DFT results

compound; system; functional; remark; N 1s BE shift with respect to N attached to 2 C and one Hf in the free CpHf(NMe2)3 molecule [eV]
amorphous HfO2 with 6.7 OH per nm²; "N atom (bonded to 2 C and Hf; accepting an H bond from O) of intact adsorbed HfCp(NMe2)3, coverage 0.84 per nm²"; HSE06 ΔSCF on r2SCAN+rVV10 geometries; "not checked against measurements; one small patch, and a learned potential made the glass; at best metastable, as a reacted form is lower; a bond of the surface opens"; -0.06